DFT results

compound, space group, system, method, remark, result
Li2Ga3N3H2, R3m, (0001) surface, DFT-r2SCAN, may be polar, surface energy 0.94 J/m²
ScZrTiB6, P-6m2, -, DFT-r2SCAN, -, volume 9.6 Å³ per atom
Ag3TaTe4, P-43m, "temperature: 300, bands: hse06, carriers: holes, doping: 19", "strained cells' levels (r2SCAN, without spin-orbit coupling)", -, holes' deformation potential 1.1 eV
NaBaP, P-62m, -, G0W0@r2SCAN, -, least direct gap by G0W0 from r2SCAN 1.81 eV; excess of the least direct gap over the band gap by G0W0 from r2SCAN 0.00 eV